Simulation summary

Compound & Symmetry & Case & Method & Remark & Isotropic ¹¹B hyperfine coupling constant [MHz] & b(¹¹B) (A∥ = a + 2b) [MHz] \\
\hline
BN & F-43m & S on N's site next to interstitial H, charge +1, spin 1/2, about Cs symmetry, nucleus: B with 1 H at 1.34 Å, 2 N at 1.46 Å and 1 S at 1.72 Å, with the most spin & r2SCAN on HSE06 geometries & this charge is never the stable one; in a test radical the isotropic part was over 25% off the all-electron value & 87.4 & 45.9 \\